Simulation summary

crystal & case & theory & remark & result \\
\hline
InGaZnO$_4$ quenched into the amorphous state at 3 K ps⁻¹ & In atom (bonded to 6 O; 3.92 Å from the defect) at an O vacancy (charge +2; the missing O was bonded to 3 In; nearest metals In at 1.9 Å, In at 2.3 Å, In at 2.3 Å, Ga at 3.0 Å and Ga at 3.5 Å) & r2SCAN & not checked against measurements; a learned potential made the glass; without the cell's charged background, about 0.2 eV higher per unit of positive charge; with the core hole its sign may differ & initial-state In 1s binding-energy shift (relative to its element's mean in the defect-free film) 0.21 eV; initial-state In 1s binding-energy shift (relative to the same atom without the defect) 0.18 eV \\
non-crystalline SiO$_2$ with 4.1 surface OH groups per square nanometer & reaction [C7H17NO2Si]H* + Ru(EtCp)2 → [C7H17NO2Si]Ru(EtCp)* + EtCpH (Ru(EtCp)2 = bis(ethylcyclopentadienyl)ruthenium) at a full inhibitor layer of (3-aminopropyl)triethoxysilane (bound by APTES + H* → SiC7H18NO2* + C2H6O; 1.4 per nm²), less one molecule per cell,, simulation cell cross-section 1.45 nm² & r2SCAN+rVV10 & not checked against measurements; one patch of a glass that a learned potential made; other bonds change too; the separated products may be too high; the slab has a lower form & reaction energy (from the separated reactants to the separated products) 2.66 eV \\